When a loss peak (mostly the O-H stretch of hydrogen-bonded OH bonded to Si; the higher in wavenumber of 2 such) in the infrared difference spectrum (after less before, reacting groups only, field normal to the surface, 20 cm-1 line width) of the step In-O-H* + HfCl4 → In-O-HfCl3* + HCl (earlier: InMe3 binds at O-H and loses Me as CH4, then H2O replaces the grafted group's Me with OH, releasing CH4 (twice)) on OH-terminated α-cristobalite SiO2(101) with 4.9 single Si-OH groups per nm² (in-plane cell area of 1.6 nm²) is calculated with r2SCAN+rVV10 (remark: such values missed their lab check in r2SCAN+rVV10; the product may have lower forms), the harmonic wavenumber is 3399 cm-1.